amorphous oxide with a metal composition of In:Ga:Zn = 2:2:1, O atom (bonded to 2 In and 1 Ga; 2.97 Å from the defect) (the lower in coupling of 2 such) at interstitial H (charge -1; as H on metal; nearest metals In at 1.9 Å, In at 2.0 Å, In at 2.8 Å, In at 3.1 Å and In at 3.4 Å)
functional: LAK on r2SCAN geometries
remark: such values missed their lab check; a learned potential made the glass; usually not the lowest form at this charge
¹⁷O NMR quadrupolar coupling parameter C_Q: 3.69 MHz

the reaction AlH(CH3)2Cl* → AlH(CH3)Cl* + CH3* on Al-terminated Al3Ti(110)
functional: harmonic transition-state theory on rev-vdW-DF2
remark: this method missed its lab check on barriers; the saddle is mainly another motion than the bond's breaking
log10 k<sub>fwd</sub> (s⁻¹) at 200 °C: 9.7
log10 k<sub>fwd</sub> (s⁻¹) at 300 °C: 10.2
log10 k<sub>fwd</sub> (s⁻¹) at 400 °C: 10.5
log10 of the backward rate constant in site⁻¹ s⁻¹ at 300 °C and unit coverages: 8.5

a stack of amorphous HfO2 on amorphous SiO2, interface 2
functional: TASK
remark: one small model of the interface; the same calculation in HSE06 missed its lab check
height of the valence band edge of amorphous HfO<sub>2</sub> above that of amorphous SiO<sub>2</sub>: 0.48 eV
conduction band offset, E<sub>C</sub>(a-SiO<sub>2</sub>) − E<sub>C</sub>(a-HfO<sub>2</sub>): 2.70 eV

gas-phase reaction HfCp2Cl2 + cyclo[NHSiH2NHSiH2] → Hf(cyclo[NSiH2NHSiH2])CpCl2 + CpH, second reactant: a molecular model of a silazane ring of two Si; surface modeled: silicon nitride
functional: transition-state theory with Eckart tunneling on PW6B95-D3(BJ)//ωB97X-D3(BJ)
remark: not checked against measurements; a structure keeps a stray imaginary mode
log10(k<sub>∞</sub>/cm³ molecule⁻¹ s⁻¹) at 100 °C: -32.0
log10(k<sub>∞</sub>/cm³ molecule⁻¹ s⁻¹) at 200 °C: -28.6
log10(k<sub>∞</sub>/cm³ molecule⁻¹ s⁻¹) at 300 °C: -26.3
log10(k<sub>∞</sub>/cm³ molecule⁻¹ s⁻¹) at 400 °C: -24.7

an isolated pair of neutral Na and Pb atoms, lowest electronic state found, relative to the separate atoms
functional: scalar-relativistic MP2
remark: not checked against measurements; lacks spin-orbit coupling, which matters here
interaction energy at a separation of 2.6 Å: -0.967 eV

HI on the bare rhodium (111) surface, molecular adsorbate, areal density 1.01 nm⁻²
functional: rev-vdW-DF2
remark: the same calculation in r2SCAN+rVV10 missed its lab check; at best metastable, as a reacted form is lower in r2SCAN+rVV10
adsorption energy, defined as E(adsorbate/surface) − E(surface) − E(free adsorbate): -0.84 eV

Al-terminated C15 Al2Y(100) with a flat, clean surface, p(1×1) cell
functional: r2SCAN
outermost interlayer spacing change (+ expansion, − contraction): -16.6 %

amorphous InGaZnO<sub>4</sub> with a low mass density of 5.24 g cm⁻³, O atom (bonded to 1 In, 1 Ga and 1 Zn; 2.76 Å from the defect) at interstitial H (charge -1; as a hydroxyl; nearest metals Zn at 2.5 Å, Ga at 2.5 Å, In at 2.6 Å, In at 2.7 Å and Zn at 3.0 Å)
functional: HSE06 on r2SCAN geometries
remark: such values missed their lab check; a learned potential made the glass; metals trap two of the electrons, and in HSE06 such forms are almost never as stable as charge +1; includes a lasting rearrangement of the glass; the sign means little, as η is near 1
¹⁷O NMR quadrupolar coupling parameter C_Q: -6.22 MHz